DFT results

alpha-O (space group C2/m, #12) by HSE06+D3(BJ) => maximum atom-resolved spin moment 0.830 μ_B
FeEu<sub>2</sub>H<sub>6</sub> (space group Fm-3m, #225), biaxially strained by -0.5% in the (001) plane by PBEsol+SOC => maximum atom-resolved spin moment 6.507 μ_B, magnitude of the largest atomic orbital magnetic moment 0.392 μ_B